DFT results

[ωB97M-V//ωB97X-D3(BJ)] appearance of F⁺ from gaseous SnF(NH2) under electron impact (co-products: Sn(NH2) + 2 e⁻) (remark: not checked against measurements): thermochemical threshold energy at 0 K = 22.67 eV
[ωB97M-V//ωB97X-D3(BJ)] gas-phase dissociative ionization e⁻ + CoH(chd) → Co(chd) + H⁺ + 2 e⁻, chd: 1,3-cyclohexadiene (remark: not checked against measurements; a ground state's spin is unsure): thermochemical threshold energy at 0 K = 16.71 eV
[r2SCAN-D4//ωB97X-D3(BJ)] the gas-phase dissociative ionization e⁻ + MoO2ClBr → MoO2Cl⁺ + Br + 2 e⁻ (remark: not checked against measurements): thermochemical threshold energy at 0 K = 13.01 eV
[CCSD(T)//ωB97X-D3(BJ)] the gas-phase dissociative electron attachment e⁻ + Si(NH2)(NMe2) → Si(NH2)⁻ + NMe2 (remark: not checked against measurements; a ground state's spin is unsure): thermochemical threshold energy at 0 K = 3.76 eV
[ωB97M-V//ωB97X-D3(BJ)] the gas-phase ion-pair formation e⁻ + Sn(acac)2 → Sn(acac)⁺ + acac⁻ + e⁻, acac: acetylacetonato (remark: not checked against measurements): thermochemical threshold energy at 0 K = 6.52 eV
[B2GP-PLYP-D3(BJ)//ωB97X-D3(BJ)] gas-phase dissociative ionization e⁻ + HfCl3(dmp) → HfCl2(dmp) + Cl⁺ + 2 e⁻, dmp: 3-dimethylaminopropyl (remark: not checked against measurements): thermochemical threshold energy at 0 K = 18.31 eV
[B2GP-PLYP-D3(BJ)//ωB97X-D3(BJ)] the gas-phase dissociative electron attachment e⁻ + MoCl4(OtBu) → MoCl3(OtBu) + Cl⁻ (remark: not checked against measurements): thermochemical threshold energy at 0 K = -0.92 eV
[ωB97M-V//ωB97X-D3(BJ)] dissociative electron capture by ReO3(OH) in the gas phase giving ReO3 + OH⁻ (remark: not checked against measurements): thermochemical threshold energy at 0 K = 2.80 eV
[CCSD(T)//ωB97X-D3(BJ)] gas-phase DI channel e⁻ + GaF(OH)2 → 2e⁻ + Ga(OH)2⁺ + F (remark: not checked against measurements): thermochemical threshold energy at 0 K = 13.22 eV
[r2SCAN-D4//ωB97X-D3(BJ)] the gas-phase dissociative electron attachment e⁻ + EtCpH → C7H9⁻ (SMILES C[CH]C1=CC=CC1) + H, parent molecule: 1-ethylcyclopentadiene (remark: not checked against measurements): thermochemical threshold energy at 0 K = 2.65 eV
[r2SCAN-D4//ωB97X-D3(BJ)] appearance of Cl⁺ from gaseous C2HCl3 under electron impact (co-products: CHClCCl + 2 e⁻), parent molecule: trichloroethylene: thermochemical threshold energy at 0 K = 16.69 eV
[r2SCAN-D4//ωB97X-D3(BJ)] appearance of Cl⁺ from gaseous BCl2(NH3) under electron impact (co-products: BCl(NH3) + 2 e⁻) (remark: not checked against measurements): thermochemical threshold energy at 0 K = 17.67 eV
[B2GP-PLYP-D3(BJ)//ωB97X-D3(BJ)] the gas-phase dissociative ionization e⁻ + ZnMe(OAc) → Zn(OAc)⁺ + CH3 + 2 e⁻ (remark: not checked against measurements): thermochemical threshold energy at 0 K = 11.04 eV
[B2GP-PLYP-D3(BJ)//ωB97X-D3(BJ)] dissociative electron attachment to gas-phase LaH producing La⁻ and H (remark: not checked against measurements; an atom's spin-orbit lowering may be too small): thermochemical threshold energy at 0 K = 2.30 eV
[r2SCAN-D4//ωB97X-D3(BJ)] gas-phase dissociative ionization e⁻ + MoO2(NMe2)2 → MoO(NMe2)2⁺ + O + 2 e⁻ (remark: not checked against measurements): thermochemical threshold energy at 0 K = 12.98 eV
[PBE0-D3(BJ)//ωB97X-D3(BJ)] O⁻ formation from gaseous WOCl4(AsH3) by electron-induced ion-pair dissociation, leaving WCl4(AsH3)⁺ (remark: not checked against measurements): thermochemical threshold energy at 0 K = 11.94 eV
[CCSD(T)//ωB97X-D3(BJ)] NiH⁻ + O dissociation channel of electron attachment to an isolated Ni(O)H molecule (remark: not checked against measurements; a ground state's spin is unsure): thermochemical threshold energy at 0 K = 2.56 eV
[B2GP-PLYP-D3(BJ)//ωB97X-D3(BJ)] CH3CO⁻ + O dissociation channel of electron attachment to an isolated OAc molecule, parent molecule: the neutral radical of the acetato ligand (remark: not checked against measurements): thermochemical threshold energy at 0 K = 4.02 eV
[ωB97M-V//ωB97X-D3(BJ)] gas-phase dissociative ionization e⁻ + CoCp(CO)2 → Co(CO)2⁺ + Cp + 2 e⁻ (remark: not checked against measurements; unsure, as CCSD(T) disagrees): thermochemical threshold energy at 0 K = 9.99 eV
[r2SCAN-D4//ωB97X-D3(BJ)] gas-phase ion-pair formation e⁻ + BH2(OSiMe3) → BH2⁺ + OSiMe3⁻ + e⁻ (remark: not checked against measurements): thermochemical threshold energy at 0 K = 12.01 eV
[PBE0-D3(BJ)//ωB97X-D3(BJ)] electron-induced heterolytic cleavage PO2I → PO2⁻ + I⁺ in the gas phase (remark: not checked against measurements): thermochemical threshold energy at 0 K = 9.37 eV
[B2GP-PLYP-D3(BJ)//ωB97X-D3(BJ)] I⁻ formation from gaseous CFI by electron-induced ion-pair dissociation, leaving CF⁺ (remark: not checked against measurements): thermochemical threshold energy at 0 K = 8.16 eV
[B2GP-PLYP-D3(BJ)//ωB97X-D3(BJ)] gas-phase dissociative ionization e⁻ + ScMe2(OH) → ScMe(OH)⁺ + CH3 + 2 e⁻ (remark: not checked against measurements): thermochemical threshold energy at 0 K = 8.95 eV
[ωB97M-V//ωB97X-D3(BJ)] dissociation of an isolated GaH(NH2) molecule into Ga(NH2) and H⁻ upon capture of a free electron (remark: not checked against measurements): thermochemical threshold energy at 0 K = 0.48 eV
[CCSD(T)//ωB97X-D3(BJ)] the gas-phase dissociative electron attachment e⁻ + ScCp → Sc + Cp⁻ (remark: not checked against measurements): thermochemical threshold energy at 0 K = 1.79 eV
[B2GP-PLYP-D3(BJ)//ωB97X-D3(BJ)] gas-phase ion-pair formation e⁻ + GaMe2(nBu) → GaMe2⁺ + nBu⁻ + e⁻ (remark: not checked against measurements): thermochemical threshold energy at 0 K = 9.03 eV
[B2GP-PLYP-D3(BJ)//ωB97X-D3(BJ)] gas-phase dissociative ionization e⁻ + BMe(NMe2)2 → BMe(NMe2) + NMe2⁺ + 2 e⁻ (remark: not checked against measurements; a ground state's spin is unsure; the ion is taken intact, though it has a lower isomer): thermochemical threshold energy at 0 K = 13.40 eV
[CCSD(T)//ωB97X-D3(BJ)] gas-phase dissociative ionization e⁻ + MgMe(OH) → MgMe + OH⁺ + 2 e⁻ (remark: not checked against measurements): thermochemical threshold energy at 0 K = 17.76 eV
[ωB97M-V//ωB97X-D3(BJ)] gas-phase dissociative electron attachment e⁻ + Al(allyl)Me2 → Al(allyl)Me + CH3⁻ (remark: not checked against measurements): thermochemical threshold energy at 0 K = 3.46 eV
[B2GP-PLYP-D3(BJ)//ωB97X-D3(BJ)] CClI2⁻ + F dissociation channel of electron attachment to an isolated CFClI2 molecule (remark: not checked against measurements): thermochemical threshold energy at 0 K = 1.96 eV
[CCSD(T)//ωB97X-D3(BJ)] the gas-phase ion-pair formation e⁻ + IrCl3Br → IrCl3⁺ + Br⁻ + e⁻ (remark: not checked against measurements; a ground state's spin is unsure): thermochemical threshold energy at 0 K = 7.84 eV
[B2GP-PLYP-D3(BJ)//ωB97X-D3(BJ)] gas-phase ion-pair formation e⁻ + SiCl2(NHtBu) → SiCl(NHtBu)⁺ + Cl⁻ + e⁻ (remark: not checked against measurements): thermochemical threshold energy at 0 K = 7.53 eV